Calculated properties

| Crystal | Symmetry | Method | Result |
|---|---|---|---|
| La3Au2In4 | C2/m | r²SCAN | interband ε2 (3 eV) 12; interband ε2 (5 eV) 7.8 |
| As2Pd8S | C2/m, No. 12 | r²SCAN | interband ε2 (0.5 eV) 61; interband ε2 (0.75 eV) 46; interband ε2 (1 eV) 33; interband ε2 (1.25 eV) 30; interband ε2 (1.5 eV) 23; interband ε2 (2 eV) 15 |
| InTe2Zr | R3m, No. 160 | r2SCAN+rVV10 | interband ε2 (3 eV) 12; interband ε2 (5 eV) 9.7 |
| CuHf3Pd12 | P4/mmm, No. 123 | r²SCAN | interband ε2 (0.5 eV) 28; interband ε2 (0.75 eV) 29; interband ε2 (1 eV) 18; interband ε2 (1.25 eV) 13; interband ε2 (1.5 eV) 16; interband ε2 (2 eV) 30 |
| N4ZnZr6 | Cmcm, No. 63 | r²SCAN | interband ε2 (0.5 eV) 59; interband ε2 (0.75 eV) 39; interband ε2 (1 eV) 34; interband ε2 (1.25 eV) 32; interband ε2 (1.5 eV) 28; interband ε2 (2 eV) 17 |
| Y2NiRh | Amm2 | r²SCAN | interband ε2 (3 eV) 13; interband ε2 (5 eV) 5.5 |
| ThPb | I41/amd | r²SCAN | interband ε2 (3 eV) 15; interband ε2 (5 eV) 11 |
| Au2BaSiTe4 | I-42m, No. 121 | r2SCAN+rVV10 | interband ε2 (0.5 eV) 0.43; interband ε2 (0.75 eV) 3.3; interband ε2 (1 eV) 3.9; interband ε2 (1.25 eV) 4.7; interband ε2 (1.5 eV) 5.5; interband ε2 (2 eV) 13 |
| Ca3S4Y | Cmmm, No. 65 | r²SCAN | interband ε2 (3 eV) 0.19; interband ε2 (5 eV) 4.2 |
| CuPtScZr | F-43m, No. 216 | r²SCAN | interband ε2 (3 eV) 6.5; interband ε2 (5 eV) 11 |
| β-Ge2Mo | I4/mmm, No. 139 | r²SCAN | interband ε2 (0.5 eV) 3.3; interband ε2 (0.75 eV) 4.0; interband ε2 (1 eV) 5.4; interband ε2 (1.25 eV) 7.6; interband ε2 (1.5 eV) 7.0; interband ε2 (2 eV) 32 |
| CaZr2Pd3 | P4/mmm | r²SCAN | interband ε2 (3 eV) 7.7; interband ε2 (5 eV) 10 |